Calculated properties

Crystal; System; Theory; Remark; Segregation energy from the film's middle (negative if favorable) [eV per Ta]
M-phase (P21/c) HfO2 (-111) film with 6 layers of metal ions and vacuum on both sides; bare, doped with 1 Ta for Hf and 1 N for O per 44 Å² cell, dopants in the outermost cation layer; PBEsol on r2SCAN+rVV10 geometries; the same calculation in r2SCAN+rVV10 missed its lab check; -0.427